Calculated properties

Calculations on molybdenum 5-mer on clean hexagonal La₂O₃(0001) (unreacted with the surface) with PBEsol (remark: the same calculation in r2SCAN+rVV10 missed its lab check) yield a relative energy of the upright or heaped isomer with respect to the flat-lying isomer of -0.38 eV.

Calculations on GaMe3 adsorbed on bare zinc-blende ZnS(110) (molecular adsorption, coverage 0.82 nm⁻²) with r2SCAN+rVV10 yield a deformation energy of the surface of 0.17 eV, an energy cost of distorting the adsorbate from its free geometry to its adsorbed geometry of 0.24 eV, an interaction energy between the deformed adsorbate and the deformed surface of -1.42 eV and an E_ads,nl (nonlocal dispersion part of the adsorption energy) of -0.37 eV.

With LAK with a full core hole on r2SCAN geometries, we obtain for an O atom (neighbours Zn at 1.98 Å (which has 4 O), Zn at 2.04 Å (4 O), In at 2.20 Å (6 O), In at 2.24 Å (5 O)) in amorphous In-Zn oxide (In:Zn = 1:3) (defect-free, quenched sample 6, 1 eV broadening, energy scale calibrated to ZnO's measured peak) (remark: such values missed their lab check; a learned potential made the glass) a X-ray absorption onset E_onset at the O K edge (0.25 Mb criterion) of 531.64 eV, a center of mass of the O K-edge XAS spectrum between 528 and 548 eV of 538.23 eV, an energy position of peak 1 of 3 in the O K-edge X-ray absorption near-edge structure of 533.3 eV, an energy position of oxygen K-edge XANES peak 2 of 3 of 540.4 eV and an energy position of peak 3 of 3 in the O K-edge absorption spectrum of 542.9 eV.

Calculations on the Ga_Hf-Y_Zr associate in HfZrO₄ (space group Pc) (ordered alloy, lowest-energy configuration for each charge state) with HSE06 (remark: the pair may not be bound; not checked against measurements) yield a relaxation volume in charge state -2 with the Fermi level at the valence band maximum of 6.8 Å3, a relaxation volume of the defect with charge -2, electron chemical potential at the CBM of 3.3 Å3, a strain derivative of the defect formation energy, dE_f/dε, for biaxial tension in the (001) plane, q = -2, E_F at the VBM of -104 meV/% and a strain derivative of the defect formation energy under uniaxial tension along [100], charge state -2, Fermi level at the VBM of -7 meV/%.

With PBEsol, we obtain for the band of the bend of OH bonded to Hf and Si (one mode per cell) at the reacting site before the step O-HfCl3* + MeNH2 → O-HfCl2(NHMe)* + HCl (earlier: HfCl4 binds at O-H and loses Cl as HCl) on hydroxylated (101) face of α-cristobalite SiO₂ with 4.9 OH nm⁻² present as single silanols (cell area 1.6 nm²) (remark: not checked against measurements; rough, from few k-points) an in-plane IR intensity per cell (x + y) of 110 km/mol.

Calculations on gaseous ReO (name: rhenium monoxide) with binary-encounter-Bethe (BEB) theory on G0W0 levels//ωB97X-D3(BJ) (remark: not checked against measurements; a ground state's spin is unsure; lacks the spin-orbit correction) yield a peak electron-impact TICS of 7.79 Å² and an electron energy at the peak of the ionisation cross section of 70 eV.

Calculations on (CH₃)₃CNH₂ adsorbed on the Ir(111) surface with 1.9 preadsorbed Cp ligands per nm² (surface cell area 1.61 nm²) with r2SCAN+rVV10//rev-vdW-DF2 (remark: the same calculation in rev-vdW-DF2 missed its lab check on clean surfaces; the layer has a lower arrangement that the search missed) yield an E_ad (negative = bound) of -1.56 eV.

Calculations on the gas-phase ligand-exchange reaction Ti(CH₃)Cl₃ + AlCl₃ → TiCl₄ + Al(CH₃)Cl₂ with PW6B95-D3(BJ)//ωB97X-D3(BJ) (remark: not checked against measurements) yield a H(TS) − H(separated reactants) at 298 K on the singlet (S = 0) surface of -7.9 kJ/mol.